Computed values

* amorphous silicon lithium oxide (Si0.68Li0.32O1.52): r2SCAN meta-GGA (remark: a learned potential made the glass) static dielectric constant 5.462